Calculations on Rb<sub>2</sub>NaCaF<sub>6</sub> [Fm-3m, #225] (3 GPa) with DFT-PBEsol (remark: doubtful: a missing or small moment may come from starting with too little spin, or none) yield a density of states within about 0.2 eV of the Fermi level of 1.924 states/eV per atom. Calculations on B2 CoHf [Pm-3m] with DFT-r2SCAN (remark: not the ground state) yield a density of states within about 0.2 eV of the Fermi level of 0.385 states/eV per atom, a mean Fermi velocity of 5.727 10⁵ m/s, a spin polarisation near the Fermi level of 63.71 % and a largest spin moment on one atom of 1.425 μB.